Compound & Space group & Case & Theory & Remark & me* [m_0] \\
\hline
Re2STe3 & P-1 & sheet, 2 layers & r2SCAN+D3(BJ)-ATM & - & 1.51 \\
FePSe & P21/c & - & PBEsol & doubtful: the gap is so narrow that the bands may be inverted & 1.95 \\
trigonal PbVAsO6 & P312 & - & HISS+SOC & doubtful & 1.30 \\
monoclinic Zr2Sn2S7Se & Pm & free-standing 2D crystal, 2 layers & vdW-DF2 & doubtful: the gap is so narrow that the bands may be inverted & 0.45 \\
monoclinic LiCrBr4 & P2/m & free-standing 2D crystal, 1 layer & HISS & - & 1.00 \\
monoclinic Cu2Sb2SeSTe2 & P2/m & - & r2SCAN+D3(BJ) & - & 0.12 \\
monoclinic CaCdC4N4S4 & C2 & - & LDA & doubtful & 1.64 \\
monoclinic Bi5SbS3Te6 & Cm & free-standing 2D crystal, 2 layers & rVV10 & doubtful: the gap is so narrow that the bands may be inverted & 0.12 \\
monoclinic InGaAl4Sb4As2 & Cm & - & r²SCAN & - & 0.08 \\
ε-indium monoselenide & - & free-standing 2D crystal, 2 layers & optB88-vdW & - & 0.15 \\
CsScCdCl6 & P312 & - & r²SCAN & doubtful & 2.11 \\
rhombohedral Mg2SeI2 & R-3m & free-standing 2D crystal, 3 layers & HSE06+D3 & - & 0.30 \\